{"compound": "Sc₂GeS", "space_group": "R3̄m, #166", "method": "PET-OMAD-S (machine-learned potential)", "bulk elastic modulus [GPa]": 85}
{"compound": "NbMo₅", "space_group": "Cmmm, #65", "method": "HSE03", "bulk elastic modulus [GPa]": 269}
{"compound": "ordered Mg₀.₂Cd₀.₈S₀.₄Se₀.₆", "space_group": "R3m, #160", "method": "GGA-PBEsol", "bulk elastic modulus [GPa]": 54}
{"compound": "Zr₂AuAg", "space_group": "Pmmm, #47", "method": "PET-OMat-S (machine-learned potential)", "remark": "doubtful: it relaxed to a cell whose proportions differ from the given one's by over 8%", "bulk elastic modulus [GPa]": 107}
{"compound": "Ni₂CuAl₄", "space_group": "I4/mmm, #139", "method": "SevenNet-l3i5 (machine-learned potential)", "bulk elastic modulus [GPa]": 143}
{"compound": "BaIn₂", "space_group": "P6/mmm, #191", "method": "DFT-LDA", "bulk elastic modulus [GPa]": 36}
{"compound": "HgAlPSe", "space_group": "R3m, #160", "method": "PET-OMat-S (machine-learned potential)", "bulk elastic modulus [GPa]": 60}
{"compound": "Ti₃TaIn₂", "space_group": "P3̄m1, #164", "method": "GGA-PBEsol", "bulk elastic modulus [GPa]": 131}
{"compound": "K₃GaP₂O₈", "space_group": "C2/m, #12", "method": "GGA-PBEsol", "bulk elastic modulus [GPa]": 74}
{"compound": "CaLa2PtO", "space_group": "P4/mmm", "method": "SevenNet-l3i5 (machine-learned potential)", "bulk elastic modulus [GPa]": 63}
{"compound": "GaAl₂B₂As₅", "space_group": "R3m, #160", "method": "GGA-PBEsol", "bulk elastic modulus [GPa]": 86}
{"compound": "ordered SrPdSb₀.₅As₀.₅", "space_group": "C2/m, #12", "method": "PET-OMAD-S (machine-learned potential)", "bulk elastic modulus [GPa]": 63}